{"formula": "bare Rh(111)", "case": "ordered monolayer of the carboxylic acid C7H6O2 (R-COOH → RCOO* + ½ H2, R = phenyl), 4.02 molecules per nm², 2 per cell", "xc": "optB88-vdW on rev-vdW-DF2 geometries", "remark": "not checked against measurements; noisy by about 0.05 eV", "work function of the bare surface [eV]": 5.45}
{"formula": "clean Al(111)", "case": "ordered monolayer of the carboxylic acid C19H38O2 (R-COOH → RCOO* + ½ H2, R = octadecyl), 3.63 molecules/nm², 1 per cell", "xc": "optB88-vdW on rev-vdW-DF2 geometries", "remark": "not checked against measurements; noisy by about 0.05 eV", "work function of the bare surface [eV]": 4.22}
{"formula": "clean Ti(0001)", "case": "ordered monolayer of the thiol C4H10S (R-SH → RS* + ½ H2, R = butyl), 3.85 molecules/nm², 2 per cell", "xc": "rev-vdW-DF2", "remark": "not checked against measurements; r2SCAN+rVV10's magnetism here may be an artefact", "work function of the bare surface [eV]": 4.58}
{"formula": "clean Au(111)", "case": "ordered monolayer of the amine C18H39N (R-NH2 → RNH2*, R = octadecyl), 5.49 molecules/nm², 2 per cell", "xc": "rev-vdW-DF2", "remark": "not checked against measurements; without the herringbone reconstruction", "work function of the bare surface [eV]": 5.47}
{"formula": "clean Ir(111)", "case": "ordered monolayer of the alcohol C8H18O (R-OH → RO* + ½ H2, R = octyl), 3.93 molecules/nm², 1 per cell", "xc": "BEEF-vdW on rev-vdW-DF2 geometries", "remark": "not checked against measurements", "work function of the bare surface [eV]": 5.71}
{"formula": "clean Ta(110)", "case": "ordered monolayer of the phosphonic acid C18H39O3P (R-PO(OH)2 → RPO3* + H2, R = octadecyl), 5.21 molecules/nm², 2 per cell", "xc": "optB88-vdW on rev-vdW-DF2 geometries", "remark": "not checked against measurements; noisy by about 0.05 eV", "work function of the bare surface [eV]": 4.99}
{"formula": "clean Ni(111)", "case": "ordered monolayer of the phosphonic acid C18H39O3P (R-PO(OH)2 → RPO3H* + ½ H2, R = octadecyl), 3.21 molecules/nm², 1 per cell", "xc": "optB88-vdW on rev-vdW-DF2 geometries", "remark": "not checked against measurements; noisy by about 0.05 eV", "work function of the bare surface [eV]": 5.39}